First-principles data

[PBE] Hf2Ni2Al [P4/mbm, tetragonal]: average volume per atom = 16.1 Å3/atom
[PBEsol] In3AsSb2 [I-4m2], (100) surface, 9.0 Å film: E_surf = 0.45 J/m2
[r2SCAN] Nb4W2TaMo3 [Amm2, orthorhombic]: formation energy = -0.07 eV per atom
[PBE] Ba-122 (BaFe2As2), (100) facet, thickness t = 4.0 Å (remark: doubtful): E_vac − E_CBM = 4.05 eV
[LDA] CdI2-type HfS2: reciprocal of the direction-averaged inverse hole effective mass = 0.597 m0
[SevenNet-0 (machine-learned potential)] Zr4AlPb(11-20) surface [P-6m2, hexagonal], thickness t = 5.0 Å: E_surf = 1.10 J/m2
[MACE-MPA-0 (machine-learned potential)] RuCuAl2 [P4/mmm, tetragonal]: formation energy = -0.53 eV per atom
[RPBE] AuCu2AsS4 [P-42m, tetragonal]: density of states within about 0.4 eV of the Fermi energy = 0.441 states/eV per atom